Q: What does ωB97M-V//r2SCAN+rVV10 give for the reaction O-H* + Si(nPr)Cl3 → O-Si(nPr)Cl2* + HCl (Si(nPr)Cl3 = trichloro(propyl)silane) on amorphous SiO2 with 4.1 OH per nm² (1.45 nm² cell) (remark: r2SCAN+rVV10 missed its lab check on barriers; one patch of a glass that a learned potential made; the slab has a lower form)?
A: The activation energy E_a referenced to the adsorbed state is 1.34 eV and the ΔE_TS (vs. separated reactants) is 0.45 eV.

Q: What does HSE06-D3(BJ)//r2SCAN+rVV10 with a ωB97M-V cluster correction give for the reaction F* + H* → HF(g) (recombinative desorption) at the two atoms of one dimer (Si-F and Si-H) on silicon (001)-2x1 passivated with hydrogen except at the sites involved (calculated in a cell of 2.36 square nanometers) (remark: r2SCAN+rVV10 missed its lab check on barriers; the saddle may be that of another motion)?
A: The activation energy E_a is 2.98 eV, the transition-state energy relative to the adsorbed products is -0.02 eV and the largest energy rise from any state to any later state along the reaction coordinate, including product desorption is 3.26 eV.